Compound	Symmetry	System	Functional	Total magnetic moment change ΔM upon vacancy formation [μ_B]
Na4Ti5O12	Cm	neutral Ti vacancy	r2SCAN	0.00
trigonal lithium metaniobate	-	neutral missing Nb atom	r2SCAN	1
Cu2HgSiTeS3	Cm	neutral Cu vacancy	r2SCAN	0.00
K2Pd2Sb	R-3m, #166	neutral missing Sb atom	r2SCAN	0.65